Simulation summary

crystal & space group & case & theory & computed band gap [eV] \\
\hline
TaTiC & P3m1 & on the lattice of TaVC & DFT (PBEsol) & 0.0 \\